When the reaction N-H* + MoOCl4 → N-MoOCl3* + HCl on low-cristobalite SiO2(101) carrying 4.9 surface-bound NH2 species per nm² (in-plane cell area 1.63 nm², pressure of the gas 10 Pa) is calculated with transition-state theory on r2SCAN+rVV10 (remark: not checked against measurements; the adsorbed by-product has given its proton to another atom; the slab has a lower form; the surface is metastable, as it has a lower form), the Arrhenius activation energy for desorption of the gaseous product at 250 °C is 0.88 eV, the log10 of the prefactor of desorption of the gaseous product in s⁻¹ at 250 °C is 16.5 and the log10 of the desorption rate constant of the gaseous product in s⁻¹ at 250 °C is 8.1.

We ran transition-state theory on rev-vdW-DF2//r2SCAN+rVV10 on the reaction Co(C5H5)* + H2 → CoH* + CpH on amorphous Si3N4 with 4.3 NH2 and 4.3 NH per nm², carrying the product of N-H* + CoCp2 → N-Co(C5H5)* + CpH (in-plane cell area 1.16 nm², pressure of the gas 10 Pa) (remark: not checked against measurements; its edge-sharing tetrahedra may be unusually reactive; one patch of a glass that a learned potential made; the precursor's own reaction is doubtful; the reference surface relaxed to a lower form; the slab has a lower form) and found that its Arrhenius activation energy for desorption of the gaseous product at 250 °C is 1.01 eV, its log10 of the desorption rate constant of the gaseous product in s⁻¹ at 250 °C is 7.5 and its log10 of the reaction probability per impingement at T = 250 °C is -12.6.